monoclinic MgIrO4 [P21/c, No. 14] by r2SCAN => theoretical band gap with spin-orbit coupling 0.00 eV